Simulation summary

1. LiTaIrIn (F4̄3m): DFT (r2SCAN) D_calc 13.01 g/cm^3
2. CsAgSiTe₃ (P2₁3): r²SCAN+rVV10 D_calc 4.86 g/cm^3, signed distance to the hull of all other phases (positive above) 79 meV atom⁻¹, cohesive energy per atom 3.12 eV per atom
3. Ta₈MoGa₂Ge (Cccm): DFT (r2SCAN) D_calc 14.38 g/cm^3, signed distance to the hull of all other phases (positive above) 145 meV atom⁻¹, cohesive energy per atom 6.73 eV per atom, total DOS at the Fermi energy 1.15 per eV per atom
4. Mg₃BiN (P6₃/mmc): DFT (r2SCAN) D_calc 5.66 g/cm^3, signed distance to the hull of all other phases (positive above) -16 meV atom⁻¹, cohesive energy per atom 3.08 eV per atom
5. SrMg₃Hg₂ (P6/mmm): DFT (r2SCAN) D_calc 6.09 g/cm^3, signed distance to the hull of all other phases (positive above) 32 meV atom⁻¹, cohesive energy per atom 1.63 eV per atom, total DOS at the Fermi energy 0.59 per eV per atom
6. SmPd₂Bi (Fm3̄m): DFT (r2SCAN) D_calc 11.30 g/cm^3, signed distance to the hull of all other phases (positive above) 110 meV atom⁻¹, total DOS at the Fermi energy 0.30 per eV per atom
7. ScPt₂Zn (I4/mmm): DFT (r2SCAN) D_calc 13.29 g/cm^3, signed distance to the hull of all other phases (positive above) -18 meV atom⁻¹, cohesive energy per atom 5.25 eV per atom, total DOS at the Fermi energy 0.27 per eV per atom
8. CuAl (Pm-3m): r²SCAN+rVV10 D_calc 5.86 g/cm^3, signed distance to the hull of all other phases (positive above) 66 meV atom⁻¹, cohesive energy per atom 4.10 eV per atom, total DOS at the Fermi energy 0.26 per eV per atom; vs experiment: CuAl (body-centered orthorhombic): density 5.13 g/cm³
9. ZrNbC2 (P-3m1): DFT (r2SCAN) D_calc 7.13 g/cm^3, signed distance to the hull of all other phases (positive above) 27 meV atom⁻¹, cohesive energy per atom 7.66 eV per atom, total DOS at the Fermi energy 0.23 per eV per atom
10. Tm₃O₄F (R3̄m): DFT-PBEsol D_calc 9.88 g/cm^3, signed distance to the hull of all other phases (positive above) 48 meV atom⁻¹
11. Sc₇B₈O₃ (P3̄m1): DFT (r2SCAN) D_calc 4.01 g/cm^3, signed distance to the hull of all other phases (positive above) -38 meV atom⁻¹, cohesive energy per atom 6.50 eV per atom, total DOS at the Fermi energy 0.24 per eV per atom
12. RuVO4 (P2/c): DFT (r2SCAN) D_calc 5.13 g/cm^3, signed distance to the hull of all other phases (positive above) 376 meV atom⁻¹, cohesive energy per atom 5.28 eV per atom
13. GaVO4 (C2/m): r²SCAN+U D_calc 4.52 g/cm^3, signed distance to the hull of all other phases (positive above) 22 meV atom⁻¹
14. Ba₂Pd (I4₁/amd): DFT-PBEsol D_calc 4.95 g/cm^3, total DOS at the Fermi energy 0.57 per eV per atom
15. TaV2C3 (P-3m1): DFT (r2SCAN) D_calc 9.07 g/cm^3, signed distance to the hull of all other phases (positive above) 85 meV atom⁻¹, cohesive energy per atom 7.24 eV per atom, total DOS at the Fermi energy 0.35 per eV per atom
16. SnBiAsS (R3m): rev-vdW-DF2 D_calc 6.82 g/cm^3, signed distance to the hull of all other phases (positive above) 22 meV atom⁻¹
17. Ti₃AsSe₂ (P6̄m2): r²SCAN+rVV10 D_calc 6.11 g/cm^3, signed distance to the hull of all other phases (positive above) 55 meV atom⁻¹, cohesive energy per atom 5.04 eV per atom, total DOS at the Fermi energy 0.71 per eV per atom
18. Lu₂O₂Te (P3̄m1): DFT (r2SCAN) D_calc 9.49 g/cm^3, signed distance to the hull of all other phases (positive above) 89 meV atom⁻¹, cohesive energy per atom 6.40 eV per atom
19. NdOBr (P4/nmm): r²SCAN+rVV10 D_calc 6.52 g/cm^3, signed distance to the hull of all other phases (positive above) -156 meV atom⁻¹
20. Ca₃GeTe₄ (R3̄m): DFT (r2SCAN) D_calc 4.68 g/cm^3, signed distance to the hull of all other phases (positive above) 58 meV atom⁻¹, cohesive energy per atom 3.80 eV per atom
21. ZrIrIn (P6̄2m): DFT (r2SCAN) D_calc 11.68 g/cm^3, signed distance to the hull of all other phases (positive above) 4 meV atom⁻¹, cohesive energy per atom 5.80 eV per atom, total DOS at the Fermi energy 0.29 per eV per atom
22. Ca₂YNi (Cmcm): DFT (r2SCAN) D_calc 3.05 g/cm^3, signed distance to the hull of all other phases (positive above) 18 meV atom⁻¹, cohesive energy per atom 3.40 eV per atom, total DOS at the Fermi energy 0.76 per eV per atom
23. CdIn₂PbP₄ (I4̄): r²SCAN+rVV10 D_calc 5.36 g/cm^3, signed distance to the hull of all other phases (positive above) 92 meV atom⁻¹, cohesive energy per atom 3.14 eV per atom
24. BaLaNbVO₆ (C2/m): DFT (r2SCAN) D_calc 6.56 g/cm^3, cohesive energy per atom 6.62 eV per atom